{"formula": "BSG (Si30B8O72, B:Si = 4:15)", "case": "reaction B-O + H2O → B-OH + H-O of one molecule with one B-O bond, at one 1.37 Å bond picked for a low product, with the attacked B bonded to 3 O, and the leaving O to 2 B at an angle of 130° to the bond", "xc": "r²SCAN+rVV10", "remark": "this method missed its lab check on reaction energies; the glass is a bond-switching model", "reaction energy ΔE referenced to the isolated molecule and the bare glass, negative if favorable [eV]": -0.87}
{"formula": "free pair of neutral palladium and gold atoms", "case": "lowest electronic state found, classical scattering by the repulsive part of the potential, by centre-of-mass energy", "xc": "scalar-relativistic Hartree-Fock", "remark": "not checked against measurements", "cross section for momentum transfer at an energy of 100 eV [Å²]": 5.53, "cross section for momentum transfer at an energy of 300 eV [Å²]": 3.57, "cross section for momentum transfer at an energy of 1000 eV [Å²]": 2.08, "cross section for momentum transfer at an energy of 3000 eV [Å²]": 1.18}
{"formula": "hydroxylated α-cristobalite SiO2(101) (4.9 OH/nm², single silanols)", "case": "etch step (*O)3TiF + HF(g) + H2O(g) → (*O)2TiF2···*OH + H2O(g) (HF adding across the Ti-O back bond, with H2O as the proton's relay; Ti in place of the reacting Si atom), 1.63 nm² cell", "xc": "transition-state theory on HSE06-D3(BJ)//r²SCAN+rVV10 with a ωB97M-V cluster correction", "remark": "r2SCAN+rVV10 missed its lab check on barriers; a lower adsorbed state, with the proton already passed, may exist; the products lie above the transition state", "log10 of the forward rate constant (s⁻¹) at 25 °C, starting from the adsorbed reactant": 8.2, "log10 of the forward rate constant (s⁻¹) at 250 °C, starting from the adsorbed reactant": 10.0, "log10 of the forward rate constant (s⁻¹) at 600 °C, starting from the adsorbed reactant": 11.0}
{"formula": "alpha-alumina", "case": "Cu(Al) defect, charge -1, spin 1/2, about C1 symmetry, nucleus: Al with 6 O at 1.84 to 1.98 Å, 3.54 Å from the atom with the most spin", "xc": "r²SCAN on HSE06 geometries", "remark": "the isotropic part lacks core polarization", "²⁷Al Fermi contact coupling A_iso [MHz]": 2.80, "²⁷Al dipolar hyperfine coupling b (A_∥ = a_iso + 2b) [MHz]": 0.82}
{"formula": "gas-phase dissociation WCl5(SMe2)⁺ → WCl4(SMe2) + Cl⁺", "xc": "ωB97M-V//ωB97X-D3(BJ)", "remark": "not checked against measurements; far from the other functionals", "0 K dissociation energy [eV]": 7.28}
{"formula": "reaction [Si(OH)4] + H4SiO4 ⇌ [Si(H3SiO4)(OH)3] + H2O in aqueous solution", "case": "ligand, in any protonation state: silicate", "xc": "ωB97M-V/SMD//B3LYP-D4 with no outer waters", "remark": "not checked against measurements, and ωB97M-V/SMD's mean absolute error on binding constants is 8.1 log units", "log10 equilibrium constant (25 °C)": 0.6, "ΔG°_rxn(25 °C) [kJ/mol]": -3.2}
{"formula": "SiCl4 on the Si-terminated (021) facet of TiSi2 in the C49 structure (axis convention a < c < b)", "xc": "rev-vdW-DF2", "ZPE change on adsorption [eV]": 0.02, "net Bader charge of the adsorbate [e]": -0.05, "adsorption-induced work function change at a coverage of one adsorbate per 1.36 nm² [eV]": -0.05, "upper end of the adsorbate's harmonic vibrational spectrum [1/cm]": 592}
{"formula": "bcc-Ta Σ17(334) STGB ([1-10] tilt axis)", "xc": "RPBE", "remark": "not checked against measurements; a lower structure may exist; may depend on the cell's size", "work of separation into two free surfaces [J m-2]": 3.87}